Compound  Symmetry  Case  Method  Result
Ta5MoSi8  Amm2  -  rMS-RPBEl  density of states N(E) averaged over approximately E_F ± 0.4 eV 0.423 states/eV per atom
HfZrNbN2  No. 160  -  r²SCAN+SOC  density of states N(E) averaged over approximately E_F ± 0.4 eV 0.343 states/eV per atom
La3Rh7Au2  No. 12  -  HSE06  density of states N(E) averaged over approximately E_F ± 0.4 eV 0.492 states/eV per atom
Nb3WCr8  No. 156  substitutional Zr impurity at the Nb site (Zr_Nb) (next to 12 Cr, 3 Nb and 1 W), 1 of 9 replaced  r²SCAN+rVV10  density of states N(E) averaged over approximately E_F ± 0.4 eV 1.068 states/eV per atom
Hf2NbSnS8  P2/m  -  HISS  density of states N(E) averaged over approximately E_F ± 0.4 eV 0.180 states/eV per atom
Hf3PdNiAuAl3  No. 143  -  r²SCAN+SOC  density of states N(E) averaged over approximately E_F ± 0.4 eV 0.482 states/eV per atom
Mg2Pt5Sb  No. 55  -  HSE06  density of states N(E) averaged over approximately E_F ± 0.4 eV 0.290 states/eV per atom
TiMoS2Se2  P3m1  Br substituting for S (next to 3 Ti), 1 in 8  r²SCAN  density of states N(E) averaged over approximately E_F ± 0.4 eV 0.314 states/eV per atom
purple plague (AuAl2)  No. 225  -  N12  density of states N(E) averaged over approximately E_F ± 0.4 eV 0.288 states/eV per atom
α-tungsten diphosphide  -  substitutional Cl impurity at the P site (Cl_P) (8-fold site), 12.5% Cl doping  r²SCAN  density of states N(E) averaged over approximately E_F ± 0.4 eV 0.322 states/eV per atom
B1 aluminum arsenide  -  -  LDA  density of states N(E) averaged over approximately E_F ± 0.4 eV 0.378 states/eV per atom
ScZrCu4Ga2  P-6m2  neutral Sc-on-Ga antisite, 32-atom cell  SOGGA  density of states N(E) averaged over approximately E_F ± 0.4 eV 0.483 states/eV per atom
BaCuSi  No. 198  substitutional Cs impurity at the Ba site (Cs_Ba), 1 of 8 replaced  SOGGA11  density of states N(E) averaged over approximately E_F ± 0.4 eV 0.539 states/eV per atom
Cu2In3Ga  No. 115  neutral O interstitial (O_i), 24-atom supercell  r²SCAN+D3(BJ)-ATM  density of states N(E) averaged over approximately E_F ± 0.4 eV 0.309 states/eV per atom
Y2Rh3PdIn2  No. 156  neutral Y-on-In antisite (Y_In) (next to 6 Rh), 32-atom supercell  optB86b-vdW  density of states N(E) averaged over approximately E_F ± 0.4 eV 0.627 states/eV per atom
FeCo2  No. 164  substitutional Ru impurity at the Fe site (Ru_Fe), 1 of 12 replaced  PBEsol  density of states N(E) averaged over approximately E_F ± 0.4 eV 1.072 states/eV per atom; spin polarization around the Fermi energy -60.83 %; net μ_spin per cell 71.09 Bohr magnetons; largest local magnetic moment (spin contribution) 2.694 Bohr magnetons